Calculated properties

| compound | space group | theory | result |
|---|---|---|---|
| K₃GdNb₂O₈ | P-3m1 | r2SCAN | magnitude of the Nb quadrupole coupling constant 47.6 MHz; max. NQR freq. (Nb) 7.94 MHz |
| NiCuAu | Cmcm | r2SCAN | magnitude of the Cu quadrupole coupling constant 5.30 MHz; max. NQR freq. (Cu) 2.77 MHz |
| IrAsS | Pca2₁ | r2SCAN | magnitude of the S quadrupole coupling constant 8.66 MHz; max. NQR freq. (S) 4.34 MHz |
| C15H14BrNO3 | P-1 | r²SCAN+rVV10 | magnitude of the Br quadrupole coupling constant 560 MHz; max. NQR freq. (Br) 280 MHz |
| Sr₂Cu₂US₅ | C2/m | r2SCAN | magnitude of the Cu quadrupole coupling constant 11.8 MHz; max. NQR freq. (Cu) 6.09 MHz |
| KReF₅ | C2/c | r2SCAN | magnitude of the Re quadrupole coupling constant 1877 MHz; max. NQR freq. (Re) 554 MHz |
| Sr₃TaAs₃O | Pnma | r²SCAN+rVV10 | magnitude of the O quadrupole coupling constant 0.161 MHz; max. NQR freq. (O) 0.046 MHz |
| Rb₂NaAlO₃ | C2/m | r2SCAN | magnitude of the Al quadrupole coupling constant 11.0 MHz; max. NQR freq. (Al) 3.29 MHz |
| Li₂MgHgF₈ | Cmmm | r2SCAN | magnitude of the Mg quadrupole coupling constant 12.5 MHz; max. NQR freq. (Mg) 3.62 MHz |
| LaNi₂SnN | Cmcm | r2SCAN | magnitude of the N quadrupole coupling constant 1.39 MHz; max. NQR freq. (N) 1.05 MHz |
| NbNiAuAl | P4mm | r2SCAN | magnitude of the Ni quadrupole coupling constant 3.07 MHz; max. NQR freq. (Ni) 1.54 MHz; EFG Vzz (Al) 0.33 ×10²¹ V/m²; EFG asymmetry parameter η at the Al site 0.00; magnitude of the Al quadrupole coupling constant 1.18 MHz; max. NQR freq. (Al) 0.355 MHz |
| Y2FeRu3 | R-3m | r2SCAN | magnitude of the Ru quadrupole coupling constant 37.9 MHz; max. NQR freq. (Ru) 10.7 MHz |